Simulation summary

Compound, Symmetry, Theory, Calculated VBM–CBM gap [eV]
Zn₃(AsO₄)₂, "P2₁/c, no. 14", r²SCAN, 3.04